First-principles data

When Fe in Fm-3m (no spin) is calculated with r2SCAN, the calculated density is 9.35 g/cc, the cohesive energy per atom is 3.92 eV per atom and the D(E_F) is 1.566 per eV per atom. Measurements on Fe (alpha, Im-3m) find a density of 7.874 g/cm³. Measurements on Fe (α, Im-3m) find a cohesive energy of 4.29 eV per atom. When Dy2Ir2Zn in Immm is calculated with r2SCAN, the calculated density is 13.05 g/cc, the formation energy with respect to competing phases is -43 meV atom⁻¹ and the D(E_F) is 0.45 per eV per atom. We ran r2SCAN+rVV10 on Sc₄GaTe₃ in P2/c, No. 13 and found that its calculated density is 5.39 g/cc, its formation energy with respect to competing phases is 27 meV atom⁻¹, its cohesive energy per atom is 4.61 eV per atom and its D(E_F) is 0.36 per eV per atom. We ran r2SCAN on NaCuTe₂ in P4/nmm, No. 129 and found that its calculated density is 5.48 g/cc, its formation energy with respect to competing phases is 35 meV atom⁻¹, its cohesive energy per atom is 2.83 eV per atom and its D(E_F) is 0.37 per eV per atom.